Calculated properties

At the GGA-PBEsol level, V2BaP2 (I4/mmm) shows a lowest ω_opt(Γ) (< 0 if imaginary) of 106.8 cm^-1, a basal-plane resistivity due to electron-phonon scattering at 300 K of 24.21 uOhm cm, a c-axis resistivity due to electron-phonon scattering at 300 K of 82.09 uOhm cm, a λ of 0.390 and an electron mean free path (EMFP) at 300 K of 5.550 nm.